Simulation summary

| Compound | Theory | Remark | Result | experiment |
|---|---|---|---|---|
| Pb contact on BeTe(001) | r²SCAN with HSE06 band edges | this method failed a lab check: a barrier's change between two contacts on one III–V crystal; this method failed a lab check: a barrier's change between two nitrides or other such compounds on Si or Ge | Schottky barrier height for electrons 1.87 eV; Schottky barrier height for holes 0.540 eV | - |
| CrN(100) [Fm-3m] covered by LuMg(100) [Pm-3m] | r²SCAN+rVV10 with HSE06 band edges | this method failed a lab check: a barrier's change between two metals on one substrate | Schottky barrier height for electrons 0.553 eV; Schottky barrier height for holes 1.07 eV | - |
| Ga$_7$Te$_{10}$(01-12) [R32] covered by Ti$_3$AlN(110) [Pm-3m] | r²SCAN+rVV10 with HSE06 band edges | this method failed a lab check: a barrier's change between two metals on one substrate | Schottky barrier height for electrons 0.851 eV; Schottky barrier height for holes 0.637 eV | - |
| P63/mmc Zr(0001) on Im-3 IrAs3(110) | r²SCAN+rVV10 with HSE06 band edges | this method failed a lab check: a barrier's change between two metals on one substrate | Schottky barrier height for electrons 0.875 eV; Schottky barrier height for holes -0.146 eV | - |
| CdSnP$_2$(110) [I-42d] covered by NbAs(001) [I4$_1$md] | r²SCAN+rVV10 with HSE06 band edges | this method failed a lab check: a barrier's change between two metals on one substrate | Schottky barrier height for electrons 0.456 eV; Schottky barrier height for holes 0.743 eV | - |
| 1L ZrS$_3$/NbSe$_2$ | r²SCAN+rVV10 with HSE06 band edges | this method failed a lab check: a barrier's change between two contacts, against spectra | Schottky barrier height for electrons 1.06 eV; Schottky barrier height for holes 0.968 eV | - |
| SiO$_2$(110) [I-42d] covered by LuMg(110) [Pm-3m] | r²SCAN+rVV10 with HSE06 band edges | this method failed a lab check: a barrier's change between two metals on one substrate | Schottky barrier height for electrons 2.36 eV; Schottky barrier height for holes 5.47 eV | - |
| Si$_2$N$_2$O(010) [Cmc2$_1$] covered by TiSi$_2$(010) [Fddd] | r²SCAN+rVV10 with HSE06 band edges | this method failed a lab check: a barrier's change between two metals on one substrate | Schottky barrier height for electrons 3.67 eV; Schottky barrier height for holes 2.98 eV | - |
| Ba$_5$Ta$_4$O$_{15}$(0001) [P-3m1] covered by Pt(111) [Fm-3m] | r²SCAN+rVV10 with HSE06 band edges | this method failed a lab check: a barrier's change between two metals on one substrate | Schottky barrier height for electrons 1.36 eV; Schottky barrier height for holes 2.99 eV | - |
| RbYS$_2$(10-14) [R-3m] covered by Nb$_3$Pt(110) [Pm-3n] | r²SCAN+rVV10 with HSE06 band edges | this method failed a lab check: a barrier's change between two metals on one substrate | Schottky barrier height for electrons 0.574 eV; Schottky barrier height for holes 2.65 eV | - |
| Re(0001) on HfO2(001) (baddeleyite structure) | r²SCAN+rVV10 with HSE06 band edges | - | Schottky barrier height for electrons 1.85 eV | - |
| 1L WSi$_2$N$_4$/Al(100) | r²SCAN+rVV10 with HSE06 band edges | this method failed a lab check: a barrier's change between two contacts, against spectra | Schottky barrier height for electrons 1.25 eV; Schottky barrier height for holes 1.45 eV | - |
| SiC$_2$N$_4$(100) [Pn-3m] covered by TiC(100) [Fm-3m], fit 2 | r²SCAN+rVV10 with HSE06 band edges | this method failed a lab check: a barrier's change between two metals on one substrate | Schottky barrier height for electrons 2.47 eV; Schottky barrier height for holes 3.09 eV | - |
| Ni contact on Si(111) | r²SCAN with HSE06 band edges | - | Schottky barrier height for electrons 0.591 eV; Schottky barrier height for holes 0.528 eV | Ni on Si: Schottky barrier for electrons = 0.61 eV (single crystal, (111) face, n-type, I-V), Schottky barrier for holes = 0.51 eV (300 K) |
| Fm-3m Ag(100) on P42/mnm GeO2(100) | r²SCAN+rVV10 with HSE06 band edges | this method failed a lab check: a barrier's change between two metals on one substrate | Schottky barrier height for electrons -0.367 eV; Schottky barrier height for holes 4.12 eV | - |
| Ni(001) on CdF2(111) (fluorite structure) | r²SCAN+rVV10 with HSE06 band edges | - | Schottky barrier height for electrons 0.505 eV | - |
| Cmcm Y3Ge4(001) on P-4m2 InGaP2(100) [zincblende (110)] | r²SCAN+rVV10 with HSE06 band edges | this method failed a lab check: a barrier's change between two metals on one substrate | Schottky barrier height for electrons 1.11 eV; Schottky barrier height for holes 0.672 eV | - |
| Fm-3m ScSe(100) on Pnma La2TiO5(100) | r²SCAN+rVV10 with HSE06 band edges | this method failed a lab check: a barrier's change between two metals on one substrate | Schottky barrier height for electrons 0.549 eV; Schottky barrier height for holes 4.55 eV | - |
| AlInP$_2$(100) [P-4m2] [zincblende (110)] covered by TiRe(100) [Pm-3m] | r²SCAN+rVV10 with HSE06 band edges | this method failed a lab check: a barrier's change between two metals on one substrate | Schottky barrier height for electrons 1.13 eV; Schottky barrier height for holes 1.06 eV | - |
| Pt(111) on SrO(001) (rock salt structure) | r²SCAN+rVV10 with HSE06 band edges | - | Schottky barrier height for electrons 3.19 eV | - |
| C2/m TaAs2(100) on I-42d ZnGeP2(110) | r²SCAN+rVV10 with HSE06 band edges | this method failed a lab check: a barrier's change between two metals on one substrate | Schottky barrier height for electrons 0.945 eV; Schottky barrier height for holes 0.923 eV | - |
| Ba$_2$ZrO$_4$(001) [I4/mmm] covered by V(100) [Im-3m] | r²SCAN+rVV10 with HSE06 band edges | this method failed a lab check: a barrier's change between two metals on one substrate | Schottky barrier height for electrons 0.312 eV; Schottky barrier height for holes 4.30 eV | - |
| Na(110)/ZrO$_2$(−111) (baddeleyite type) interface | r²SCAN+rVV10 with HSE06 band edges | - | Schottky barrier height for electrons 0.448 eV | - |
| Eu on Ge(110) | r²SCAN with HSE06 band edges | - | Schottky barrier height for electrons 0.747 eV; Schottky barrier height for holes -0.0942 eV | - |
| Im-3m Nb(100) on P43212 ZnP2(001) | r²SCAN+rVV10 with HSE06 band edges | this method failed a lab check: a barrier's change between two metals on one substrate | Schottky barrier height for electrons 0.902 eV; Schottky barrier height for holes 1.22 eV | - |
| BN(0001) [P6$_3$/mmc] covered by Gd$_2$BiO$_2$(101) [I4/mmm] | r²SCAN+rVV10 with HSE06 band edges | this method failed a lab check: a barrier's change between two metals on one substrate; 4f levels left out | Schottky barrier height for electrons 2.12 eV; Schottky barrier height for holes 3.39 eV | - |
| HfN contact on InGaAs$_2$(110) | r²SCAN with HSE06 band edges | this method failed a lab check: a barrier's change between two contacts on one III–V crystal; this method failed a lab check: a barrier's change between two nitrides or other such compounds on Si or Ge | Schottky barrier height for electrons -0.0407 eV; Schottky barrier height for holes 0.560 eV | - |
| PrSF(001) [P4/nmm] covered by Co$_2$Al$_9$(001) [P2$_1$/c] | r²SCAN+rVV10 with HSE06 band edges | this method failed a lab check: a barrier's change between two metals on one substrate; 4f levels left out | Schottky barrier height for electrons -0.273 eV; Schottky barrier height for holes 2.35 eV | - |
| Gd$_2$O$_3$(110) [Ia-3] covered by PtSn$_2$(110) [Fm-3m] | r²SCAN+rVV10 with HSE06 band edges | this method failed a lab check: a barrier's change between two metals on one substrate; 4f levels left out | Schottky barrier height for electrons 2.37 eV; Schottky barrier height for holes 3.03 eV | - |
| Ca$_3$PN(110) [Pm-3m] covered by Cu(111) [Fm-3m] | r²SCAN+rVV10 with HSE06 band edges | this method failed a lab check: a barrier's change between two metals on one substrate | Schottky barrier height for electrons 1.64 eV; Schottky barrier height for holes -0.0219 eV | - |
| Pb(111)/rutile-structured SnO$_2$(100) interface | r²SCAN+rVV10 with HSE06 band edges | - | Schottky barrier height for electrons -0.767 eV | - |
| W(110) on In2O3(110) (bixbyite structure) | r²SCAN+rVV10 with HSE06 band edges | - | Schottky barrier height for electrons -0.391 eV | - |